Calculated properties

Crystal, Functional, Remark, "Adsorption Gibbs free energy ΔG_ads(T, p) at T = 200 °C and p = 10 Pa, harmonic approximation [eV]", "Adsorption Gibbs free energy ΔG_ads(T, p) at T = 300 °C and p = 10 Pa, harmonic approximation [eV]", "Adsorption Gibbs free energy ΔG_ads(T, p) at T = 400 °C and p = 10 Pa, harmonic approximation [eV]"
CO2 adsorbed on the Mo (110) facet, optB88-vdW//rev-vdW-DF2, the same calculation in rev-vdW-DF2 missed its lab check on binding energies, -0.36, -0.11, 0.14